DFT results

Within LAK on r2SCAN geometries, an O atom (bonded to 2 Ga and 1 Zn; 3.03 Å from the defect) at an O vacancy holding one H (charge +1; as H on metal; the missing O was bonded to 2 Ga and 1 Zn; nearest metals Ga at 1.6 Å, Zn at 1.9 Å, Ga at 2.1 Å, Zn at 3.4 Å and Zn at 3.7 Å) in Ga-Zn-O in the amorphous phase (Ga:Zn at. ratio 2:1) (remark: such values missed their lab check; a learned potential made the glass) is found to have a ¹⁷O NMR quadrupolar coupling parameter C_Q of -4.71 MHz. Within r2SCAN, an O atom (bonded to 1 In and 2 Ga; 3.21 Å from the defect) at an O vacancy (charge +2; the missing O was bonded to 2 Ga and 1 Zn; nearest metals Ga at 2.0 Å, Zn at 2.1 Å, Zn at 2.7 Å, Ga at 3.2 Å and Ga at 3.2 Å) in a-In–Ga–Zn–O with cation ratio In:Ga:Zn = 2:3:1 (remark: such values missed their lab check; a learned potential made the glass; includes a lasting rearrangement of the glass) is found to have a ¹⁷O NMR quadrupolar coupling parameter C_Q of 5.79 MHz and a η (EFG) of 0.56.